Compound & Symmetry & Case & Method & Remark & Result & experiment \\
\hline
La$_2$SiO$_5$ & P2$_1$/c & - & DSH & - & computed maximum gap around the Fermi energy 7.669 eV; computed energy separation between the highest filled and lowest empty states 7.669 eV & optical gap 4.94 eV (undoped, indirect Tauc plot, diffuse reflectance) \\
(100) Nb$_2$CuSi$_2$ surface & Immm & d$_{slab}$ = 7.3 Å & WC & doubtful: it includes the strain energy of another functional's geometry & surface energy γ 2.67 J/m2 & - \\
Ta$_2$Fe$_3$Sn & P6$_3$/mmc & neutral V$_\text{Sn}$, 36-atom supercell & PBEsol+DMFT & - & largest local d moment surviving at long times in the paramagnet 1.424 Bohr magnetons; maximum instantaneous local moment of a d shell 2.196 Bohr magnetons & - \\
Fe$_3$Co$_3$Pt$_2$Ni$_2$ & P4mm & - & r²SCAN & without LO-TO splitting & ω$_{max}$(Γ) 316 cm^-1 & - \\
Ta3ReS6Se2 & Cm & P substituting for Se, 1 in 4 & HSE06+D3(BJ) & doubtful: the cell isn't fully relaxed & density of states within about 0.4 eV of the Fermi energy 0.261 states/eV per atom & - \\
(010) BeZnS$_2$ surface & Cm & d$_{slab}$ = 5.4 Å & HISS & - & ionization energy 7.34 eV & - \\
Ta3B2 & P4/mbm & Na substituting for Ta (12-fold site), 1 in 18 & SCAN & - & density of states within about 0.4 eV of the Fermi energy 0.303 states/eV per atom & - \\
ordered Hf$_{0.875}$Ti$_{0.125}$C & C2/m & - & r²SCAN & - & lattice parameter a 11.29 Å; b-axis lattice constant 6.518 Å; lattice constant c 5.641 Å & - \\